Calculated properties

[r²SCAN+U+rVV10 shifted to the HSE06 gap] NiPdCl6 [P-31c, trigonal]: n_∞ = 2.36, high-frequency dielectric constant = 5.58, index of refraction at 589 nm = 2.69, long-wavelength Δn = 0.074, refractive-index anisotropy at 589 nm = 0.104, direct absorption edge (α = 1 μm⁻¹) = 2.55 eV
[r²SCAN shifted to the HSE06 gap] BaMg2MnH8 [P-3m1, trigonal]: n_∞ = 1.97, high-frequency dielectric constant = 3.87, index of refraction at 589 nm = 2.03, long-wavelength Δn = 0.014, refractive-index anisotropy at 589 nm = 0.026, Abbe's number = 20
[r²SCAN shifted to the HSE06 gap + SOC] Sr3PbTe4 [Pmmm, orthorhombic]: n_∞ = 2.83, high-frequency dielectric constant = 8.02, index of refraction at 589 nm = 3.44, long-wavelength Δn = 0.316, refractive-index anisotropy at 589 nm = 0.989, direct absorption edge (α = 1 μm⁻¹) = 1.81 eV
[r²SCAN+rVV10 shifted to the HSE06 gap] Cs3PdBr5 [P4/mbm, tetragonal]: n_∞ = 1.81, high-frequency dielectric constant = 3.27, index of refraction at 589 nm = 1.87, long-wavelength Δn = 0.076, refractive-index anisotropy at 589 nm = 0.094, Abbe's number = 14